| compound | symmetry | case | method | volume [Å³/atom] |
|---|---|---|---|---|
| La6As2SbBi3 | C2/m | at 3 GPa | PET-MAD-S 1.6 (machine-learned potential) | 32.0 |